[HSE06+SOC] Ba3ScCO3F7 (Cmcm), electrons in the conduction band (remark: The electrons are so heavy that they may hop rather than move in bands, which the calculation assumes): thermoelectric power (TEP) at 900 K with doping of 1e+18 per cubic centimetre = -809 μV/K, thermoelectric power (TEP) at 900 K with doping of 1e+19 per cubic centimetre = -611 μV/K, thermoelectric power (TEP) at 900 K with doping of 1e+20 per cubic centimetre = -412 μV/K, thermoelectric power (TEP) at 900 K with doping of 1e+21 per cubic centimetre = -211 μV/K
[HSE06+SOC] AgYSrTe2S (Cmcm), holes in the valence band: thermoelectric power (TEP) at 900 K with doping of 1e+18 per cubic centimetre = 617 μV/K, thermoelectric power (TEP) at 900 K with doping of 1e+19 per cubic centimetre = 419 μV/K, thermoelectric power (TEP) at 900 K with doping of 1e+20 per cubic centimetre = 228 μV/K, thermoelectric power (TEP) at 900 K with doping of 1e+21 per cubic centimetre = 75 μV/K
[HSE06+SOC] Ga2AlAsTe3 (Cm), electrons: thermoelectric power (TEP) at 900 K with doping of 1e+18 per cubic centimetre = -424 μV/K, thermoelectric power (TEP) at 900 K with doping of 1e+19 per cubic centimetre = -413 μV/K, thermoelectric power (TEP) at 900 K with doping of 1e+20 per cubic centimetre = -232 μV/K, thermoelectric power (TEP) at 900 K with doping of 1e+21 per cubic centimetre = -93 μV/K
[r2SCAN+SOC] Pt2TeSe3 (C2/m), holes in the valence band (remark: The undoped crystal's own electrons and holes change the coefficient by 10 μV/K or more up to 10²⁰ per cm³ at 300 K, up to 10²⁰ at 600 K and up to 10²¹ at 900 K, and the second set's often at heavier doping and lower temperature too. Those values, of which some even have their sign reversed, hang on the gap, and on giving electrons and holes the same relaxation time. r2SCAN usually makes a gap too narrow. HSE06 gives these bands a gap of 0.30 eV): thermoelectric power (TEP) at 900 K with doping of 1e+18 per cubic centimetre = -90 μV/K, thermoelectric power (TEP) at 900 K with doping of 1e+19 per cubic centimetre = -84 μV/K, thermoelectric power (TEP) at 900 K with doping of 1e+20 per cubic centimetre = -26 μV/K, thermoelectric power (TEP) at 900 K with doping of 1e+21 per cubic centimetre = 82 μV/K
[HSE06+SOC] Aurivillius-phase Nb2Bi2SrO9 (Cmc21), electrons in the conduction band: thermoelectric power (TEP) at 900 K with doping of 1e+18 per cubic centimetre = -670 μV/K, thermoelectric power (TEP) at 900 K with doping of 1e+19 per cubic centimetre = -472 μV/K, thermoelectric power (TEP) at 900 K with doping of 1e+20 per cubic centimetre = -275 μV/K, thermoelectric power (TEP) at 900 K with doping of 1e+21 per cubic centimetre = -98 μV/K
[r2SCAN+SOC] La3GaO6 (Cmc21), holes (remark: The holes are so heavy that they may hop rather than move in bands, which the calculation assumes): thermoelectric power (TEP) at 900 K with doping of 1e+18 per cubic centimetre = 834 μV/K, thermoelectric power (TEP) at 900 K with doping of 1e+19 per cubic centimetre = 635 μV/K, thermoelectric power (TEP) at 900 K with doping of 1e+20 per cubic centimetre = 437 μV/K, thermoelectric power (TEP) at 900 K with doping of 1e+21 per cubic centimetre = 241 μV/K
[HSE06+SOC] Li2O (Fm-3m), electrons in the conduction band: thermoelectric power (TEP) at 900 K with doping of 1e+18 per cubic centimetre = -648 μV/K, thermoelectric power (TEP) at 900 K with doping of 1e+19 per cubic centimetre = -450 μV/K, thermoelectric power (TEP) at 900 K with doping of 1e+20 per cubic centimetre = -256 μV/K, thermoelectric power (TEP) at 900 K with doping of 1e+21 per cubic centimetre = -96 μV/K
[HSE06+SOC] Al4Sb3As (P-43m), electrons in the conduction band: thermoelectric power (TEP) at 900 K with doping of 1e+18 per cubic centimetre = -515 μV/K, thermoelectric power (TEP) at 900 K with doping of 1e+19 per cubic centimetre = -329 μV/K, thermoelectric power (TEP) at 900 K with doping of 1e+20 per cubic centimetre = -193 μV/K
[r2SCAN+SOC] InBa2SbSe5 (Cmc21), electrons in the conduction band: thermoelectric power (TEP) at 900 K with doping of 1e+18 per cubic centimetre = -582 μV/K, thermoelectric power (TEP) at 900 K with doping of 1e+19 per cubic centimetre = -392 μV/K, thermoelectric power (TEP) at 900 K with doping of 1e+20 per cubic centimetre = -217 μV/K, thermoelectric power (TEP) at 900 K with doping of 1e+21 per cubic centimetre = -70 μV/K
[HSE06+SOC] Cr2NaK3O8 (P-3m1), electrons in the conduction band (remark: The electrons are so heavy that they may hop rather than move in bands, which the calculation assumes): thermoelectric power (TEP) at 900 K with doping of 1e+18 per cubic centimetre = -851 μV/K, thermoelectric power (TEP) at 900 K with doping of 1e+19 per cubic centimetre = -652 μV/K, thermoelectric power (TEP) at 900 K with doping of 1e+20 per cubic centimetre = -454 μV/K, thermoelectric power (TEP) at 900 K with doping of 1e+21 per cubic centimetre = -255 μV/K
[HSE06+SOC] ScYF6 (Fm-3m), holes in the valence band: thermoelectric power (TEP) at 900 K with doping of 1e+18 per cubic centimetre = 900 μV/K, thermoelectric power (TEP) at 900 K with doping of 1e+19 per cubic centimetre = 702 μV/K, thermoelectric power (TEP) at 900 K with doping of 1e+20 per cubic centimetre = 504 μV/K, thermoelectric power (TEP) at 900 K with doping of 1e+21 per cubic centimetre = 305 μV/K
[r2SCAN+SOC] Bi3O4F (R-3m), holes in the valence band: thermoelectric power (TEP) at 900 K with doping of 1e+18 per cubic centimetre = 835 μV/K, thermoelectric power (TEP) at 900 K with doping of 1e+19 per cubic centimetre = 637 μV/K, thermoelectric power (TEP) at 900 K with doping of 1e+20 per cubic centimetre = 438 μV/K, thermoelectric power (TEP) at 900 K with doping of 1e+21 per cubic centimetre = 240 μV/K